First-principles data

Crystal, Space group, System, Functional, Remark, N↑ − N↓ summed over all H atoms [electrons], N↑ − N↓ summed over all Hf atoms [electrons], N↑ − N↓ summed over all La atoms [electrons], N↑ − N↓ summed over all O atoms [electrons], N↑ − N↓ summed over all Zr atoms [electrons]
HfZrO4, Pc, "lanthanum substituting for zirconium adjacent to hydrogen in an interstitial position, ferroelectric orthorhombic phase with alternating (001) planes of Hf and Zr, q = -1, S = 1/2, near-C1 symmetry", PBEsol on HSE06 geometries, this charge is never the stable one, 0.01, 0.14, 0.00, 0.31, 0.55